## a-InGaZnO4 (6.9 OH/nm²), surface O atom (bonded to Ga, and to Ti of the adsorbate; 0.5 Å below the adsorbate-free surface's top heavy atom) beside the adsorbed product of the step O-H* + TiCl4 → O-TiCl3* + HCl, θ = 0.86 nm⁻²
r2SCAN on r2SCAN+rVV10 geometries results
remark: one small patch, and a learned potential made the glass; the surface is metastable, as it has a lower form; the product may have lower forms
Q_Bader of O (ground state): -1.07 e
final-state Bader charge of O, including the core-hole charge: -0.68 e

## C vacancy near the SiO2-covered polar faces of 4H-SiC, interface 1: SiO2 on Si-face 4H-SiC(0001), depth in SiC: 1.3 Å, nearest neighbors of site: 4 Si
HSE06 results
remark: one site in one model; shallow levels aren't counted; the defect moves or rebonds away from this site; includes a wider rearrangement of the stack
thermodynamically stable charge state with E_F at the 4H-SiC valence band maximum: 2 e
stable charge state for E_F at the 4H-SiC conduction band minimum: -2 e

## amorphous SiO2 of low density, one Ne atom, at one cell's lowest site, centred 3.05 Å from the nearest atom of the undisturbed glass, closest contact Ne to O 3.06 Å
r2SCAN on r2SCAN+rVV10 geometries results
remark: not checked against measurements; the glass is a bond-switching model
E_sol (vs. free gas, < 0 if bound): -0.05 eV

## monoclinic Ga2O3, O–O defect pair (O(i)–O(i)), most stable configuration of each charge state
DD-r2SCAN results
remark: not checked against measurements
P_min (q = 0), lowest principal value of the elastic dipole tensor P_ij (P > 0 for expansion): 7.3 eV
middle principal value of the elastic dipole tensor P_ij at q = 0 (positive = expands the crystal): 14.0 eV
highest principal component of the elastic dipole tensor, P_max (charge state 0, positive for expansion of the host): 45.8 eV

## dissociation of adsorbed C2H2 into 2 adsorbed CH on the Al/Sc-terminated Al3Sc(111) surface
harmonic transition-state theory on optB88-vdW//rev-vdW-DF2 results
remark: the same calculation in rev-vdW-DF2 missed its lab check on barriers
base-10 logarithm of the forward reaction rate constant in s⁻¹ at 200 °C: 3.1
base-10 logarithm of the forward reaction rate constant in s⁻¹ at 300 °C: 4.9
base-10 logarithm of the forward reaction rate constant in s⁻¹ at 400 °C: 6.1
log10(k_rev/s⁻¹) at 300 °C, per site at unit coverages: 6.7
log10 of the fraction of gas-phase collisions with the surface that lead to reaction at 300 °C: 0.0

## bare Cu(111), inhibitor layer of butylphosphonic acid (bound by BuPO3H2 → PC4H10O3* + ½ H2), 1.48 nm² cell, 0.7 molecules per nm²
r2SCAN+rVV10 results
vacuum level relative to the Fermi level, E_vac − E_F: 4.42 eV

## gas-phase reaction Si(CH3)3(N(CH3)2) + cyclo[NHSiH2NHSiH2] → Si(CH3)3(cyclo[NSiH2NHSiH2]) + HN(CH3)2, second reactant: a molecular model of a silazane ring of two Si; surface modeled: silicon nitride
ωB97X-D3(BJ) results
remark: a structure keeps a stray imaginary mode
d(H–N) of the reacting bond in the second reactant: 1.00 angstrom
Mayer bond order of the reacting H-N bond in the second reactant: 0.96

## reaction Ru(dmbd)(CO)3* → Ru(CO)3* + dmbd* on Ru(0001) precovered with 1.3 dmbd per nm², 1.59 nm² cell, dmbd: 2,3-dimethylbutadiene
harmonic transition-state theory on r2SCAN+rVV10//rev-vdW-DF2 results
remark: the same calculation in rev-vdW-DF2 missed its lab check on clean surfaces' barriers; a ligand is bound by another atom than usual; a lower path may have been missed; only an estimate, as no saddle converged; may be too fast, as any rise to the separated fragments isn't counted
base-10 logarithm of the forward reaction rate constant in s⁻¹ at 200 °C: -0.7
base-10 logarithm of the forward reaction rate constant in s⁻¹ at 300 °C: 2.0
base-10 logarithm of the forward reaction rate constant in s⁻¹ at 400 °C: 4.0

## PSG with a 1:8 P:Si atomic ratio (modeled as Si32P4O74), one NO molecule, lowest-energy site in one cell, centered 2.89 Å from the nearest atom of the pristine glass, shortest contact N–O 2.70 Å
r2SCAN on r2SCAN+rVV10 geometries results
remark: not checked against measurements; the glass is a bond-switching model; the search can miss sites where the gas takes an electron or reacts
E_sol (vs. free gas, < 0 if bound): -0.09 eV

## monoclinic HfO2 (space group P21/c), Mo on Hf's site, charge -3, spin 1/2, about C1 symmetry, nucleus: Mo with 5 O at 2.04 to 2.27 Å and 1 Hf at 2.74 Å, part of the defect and with the most spin
r2SCAN on HSE06 geometries results
remark: this charge is never the stable one
atomic spin population (Voronoi partitioning): 0.977 electrons

## a-InGaO (In:Ga = 2:1), O atom (bonded to 3 In at 2.10 to 2.12 Å), quenched sample no. 1, free of defects
HSE06 on r2SCAN geometries results
remark: such values missed their lab check; a learned potential made the glass
nuclear quadrupole coupling constant C_Q of ¹⁷O: 4.64 MHz

## thermal ALD Rh on Rh(111), pulse sequence Rh(C5H5)(CO)2 → CH3OH, doses: 10 Pa for 2 s then 100 Pa for 10 s, with 5 s purges
a mean-field microkinetic model on RPBE//rev-vdW-DF2 (worse than guessing on published processes) results
remark: this model missed its lab check; the model has no sink for the precursor's carbon, so any that stays limits growth; no growth of Rh, with solid C favoured; that may be false, as this functional puts deposition too far uphill
net Rh GPC at 100 °C: 0.00 atoms/nm²
net Rh GPC at 200 °C: 0.00 atoms/nm²
net Rh GPC at 400 °C: 0.00 atoms/nm²

## dissociative ionization of gaseous LaI2(OH) into LaI(OH) + I⁺ + 2 e⁻ by electron impact
PBE0-D3(BJ)//ωB97X-D3(BJ) results
remark: not checked against measurements; includes a large, rough spin-orbit shift
thermodynamic energy threshold E_thr at 0 K: 14.26 eV

## amorphous indium gallium zinc oxide with an atomic ratio of In:Ga:Zn = 2:1:2, In atom (bonded to 6 O; 2.80 Å from the defect) at interstitial H (charge -1; as a hydroxyl; nearest metals Zn at 2.4 Å, Ga at 2.5 Å, Ga at 2.6 Å, In at 2.8 Å and Ga at 2.8 Å)
HSE06 on r2SCAN geometries results
remark: such values missed their lab check, which had only other elements; a learned potential made the glass; the structure isn't a minimum in HSE06; it may ionize in a larger cell; metals trap two of the electrons, and in HSE06 such forms are almost never as stable as charge +1; includes a lasting rearrangement of the glass
C_Q (e²qQ/h) of ¹¹⁵In: 195 MHz

## amorphous Ta2O5 with 4.7 OH per nm², reaction O-H* + SiMe3(NMe2) → O-SiMe3* + HNMe2 (SiMe3(NMe2) = (dimethylamino)trimethylsilane), 1.27 nm² cell, gas at 10 Pa
transition-state theory on r2SCAN+rVV10 results
remark: not checked against measurements; one patch of a glass that a learned potential made; the slab has a lower form; with estimated vibrations
Arrhenius desorption energy E_des of the gaseous product, T = 250 °C: 0.33 eV
log10 of the pre-exponential factor for product desorption in s⁻¹ at 250 °C: 15.1
lg(k_des/s⁻¹) for gaseous product desorption, T = 250 °C: 12.0

## SiH3(NMe2) adsorbed on bare β-Si3N4(0001), molecular adsorption, coverage 0.67 nm⁻²
r2SCAN+rVV10 results
remark: the surface is metastable, as it has a lower form; at best metastable, as a reacted form is lower in r2SCAN+rVV10
net charge of the adsorbed species by Bader partitioning: 0.01 e
ΔE_vac on adsorption: -0.92 eV

## amorphous indium gallium zinc oxide with an atomic ratio of In:Ga:Zn = 2:1:1, In atom (bonded to 5 O; 3.80 Å from the defect) at interstitial H (charge +1; as a hydroxyl; nearest metals In at 2.6 Å, In at 2.8 Å, Ga at 2.8 Å, In at 2.9 Å and Ga at 3.1 Å)
r²SCAN results
remark: such values missed their lab check, which had only other elements; a learned potential made the glass
C_Q (e²qQ/h) of ¹¹⁵In: 282 MHz
asymmetry η_Q of the quadrupole coupling tensor: 0.09

## aqueous [Ni(C4H4O5)(H2O)5], octahedral, triplet, ligand bound by 1 carboxyl O, protonated at alcohol O; ligand, in any protonation state: L-malate
ωB97M-V/SMD//B3LYP-D4 with 12 explicit outer waters results
total outer-water charge (IAO): 0.04 e

## a-InGaZnO (In:Ga:Zn = 3:1:1) with one O atom replaced by Cl, O site, original bond lengths 1.83 Å (Ga), 2.07 Å (In), 2.20 Å (In)
HSE06 results
remark: a learned potential made the glass; not checked against measurements; one site in one model
V_O filling energy per ½Cl2 (charge 0 vacant, +1 occupied, ε_F at the CBM, negative if energy is released): -1.19 eV
V_O filling energy per ½Cl2 (charge +2 vacant, +1 occupied, ε_F at the CBM, negative if energy is released): -1.33 eV

## otherwise H-covered Si(001)-2×1, band of the Ge-Si stretch of SiH3 bonded to Ge (mixed with the motion of the slab's own bonds; one mode per cell) at the reacting site after the step Si2H6(g) → SiH3* + SiH3* (at the two atoms of one dimer (bare Si and bare Ge)), 2.4 nm² cell
rev-vdW-DF2 results
remark: the product may have lower forms
harm. freq.: 340 1/cm

## amorphous indium gallium zinc oxide with an atomic ratio of In:Ga:Zn = 5:1:3, O atom (neighbours Zn at 1.93 Å (which has 3 O), In at 2.18 Å (5 O), In at 2.22 Å (5 O), In at 2.24 Å (5 O); 2.61 Å from the defect) at an O vacancy (charge +1; the missing O was bonded to 2 In and 2 Zn; nearest metals Zn at 2.0 Å, Zn at 2.0 Å, In at 2.5 Å, In at 2.7 Å and Zn at 2.8 Å)
HSE06 on r2SCAN geometries results
remark: not checked against measurements; a learned potential made the glass; it may ionize in a larger cell; this form is never the stable one in HSE06
¹⁷O isotropic hyperfine coupling constant: -52.7 MHz
smallest-magnitude ¹⁷O A-tensor principal component: -46.0 MHz
intermediate-magnitude principal value of the ¹⁷O hyperfine tensor: -46.1 MHz
¹⁷O hyperfine coupling A_zz (largest-magnitude principal value): -65.9 MHz

## substrate-free ZrO2 film with a thickness of 6 cation layers, cut parallel to the (100) plane of the polar Pca21 crystal, polar axis along c, 2 H2O adsorbed on each surface per 26 Å² cell
r2SCAN on r2SCAN+rVV10 geometries results
remark: not checked against measurements
energy above the monoclinic bulk (space group P21/c), with H2O referenced to the free molecule at 0 K: 14.7 meV per cation
bulk energy of the parent phase with respect to monoclinic P21/c bulk: 50.0 meV per cation

## diamond-cubic Ge (space group Fd-3m), vacancy of Ge next to interstitial F, at the measured lattice, charge +1, atom: F with 1 Ge at 1.84 Å, part of the defect
r²SCAN results
QTAIM atomic charge of F in the ground state: -0.76 e

## amorphous Al2O3 with 7.2 OH per nm², surface Al atom (bonded to 5 O, and to F of the adsorbate; 3.3 Å below the adsorbate-free surface's top heavy atom) beside reacted ClF3 (split into ClFO (with O from the slab, with no bond to the surface) and 2 × F (on Al)), coverage 0.90 per nm²
PBEsol ΔSCF on r2SCAN+rVV10 geometries results
remark: its lab check passed, but had no case like this; one small patch, and a learned potential made the glass; the surface is metastable, as it has a lower form; its calibration, in a metal, may not carry over; other products may be lower
BE(Al 2p3/2) relative to E_vac of the surface prior to adsorption (single-line experimental calibration): 78.89 eV

## gaseous Mo(C4H6)(CO)3, name: (butadiene)tricarbonylmolybdenum
binary-encounter-Bethe (BEB) theory on Hartree-Fock orbitals with an ωB97M-V threshold results
remark: not checked against measurements; Hartree-Fock's electronic state may differ from DFT's
total electron ionization (EI) cross-section maximum: 22.7 Å²
peak position of the electron-impact ionization cross section: 80 eV

## the gas-phase dissociation Ge(vinyl)3 → Ge(vinyl)2 + C2H3
PBE0-D3(BJ)//ωB97X-D3(BJ) results
remark: not checked against measurements
0 K bond dissociation energy: 2.36 eV

## 2H-WS2 (space group P63/mmc, hexagonal), Ir substitutional on W (Ir(W)), Δμ_i = 0 for all elements, relative to the elemental phases
rev-vdW-DF2 with HSE06 band edges results
remark: not checked against measurements
formation energy ΔE_f with the Fermi level at the center of the bandgap: 4.18 eV
favored charge state for the Fermi level at the gap center: -1 e

## a-InGaO (In:Ga = 3:1), Ga atom (neighbours O at 1.80, 1.83 and 1.85 Å; H at 1.69 Å; nearest metal Ga at 3.11 Å; 1.69 Å from the defect) at an O vacancy holding one H (charge +1; as H on metal; the missing O was bonded to 2 In and 2 Ga; nearest metals Ga at 2.0 Å, In at 2.1 Å, Ga at 2.3 Å, In at 2.7 Å and Ga at 3.3 Å)
r2SCAN ΔSCF results
remark: not checked against measurements; a learned potential made the glass; without the cell's charged background, about 0.2 eV higher per unit of positive charge
core-electron binding energy shift ΔCEBE of Ga 2p from the Ga mean in the defect-free film: -0.10 eV

## gaseous isocyanic acid (HNCO), C atom (bonded to O and N), one molecule in free space
PBEsol ΔSCF on r2SCAN+rVV10 geometries results
binding energy E_b of the carbon 1s level with respect to the vacuum level on a scale anchored to one measured peak: 295.66 eV
C 1s binding energy shift relative to C bonded to 4 H in gas-phase CH4: 4.82 eV

## gas-phase reaction CH3C(O)OH + Si(CH3)(OSiH3)3 → CH4 + Si(OSiH3)3(OC(O)(CH3)), second reactant: a molecular model of a methyl; surface modeled: a low-k organosilicate
transition-state theory with Eckart tunneling on ωB97M-V//ωB97X-D3(BJ) results
remark: not checked against measurements
log₁₀ reaction probability per collision (100 °C, high-pressure limit): -27.1
log₁₀ reaction probability per collision (200 °C, high-pressure limit): -22.9
log₁₀ reaction probability per collision (300 °C, high-pressure limit): -20.2
log₁₀ reaction probability per collision (400 °C, high-pressure limit): -18.2

## N on O's site in a stack of monoclinic HfO2(010) between TiN(001) electrodes, 3-fold Hf-coordinated site in m-HfO2, 4.3 Å from the electrode's outermost plane at interface 1, 9.4×10¹³ cm⁻²
r²SCAN results
remark: one site in one model; includes another atom's leaving its site
defect-to-electrode electron transfer (Bader charge analysis): -0.48
Bader partial charge of N: -1.78 e
closest-neighbor bond length of the N atom, to Hf: 2.09 angstrom

## homogeneous gas reaction in which SiCl(CH3)3 and AlCl3 swap ligands to yield SiCl2(CH3)2 and Al(CH3)Cl2
PBE0-D3(BJ)//ωB97X-D3(BJ) results
remark: not checked against measurements
ΔH_r(T = 298 K): 37.4 kJ/mol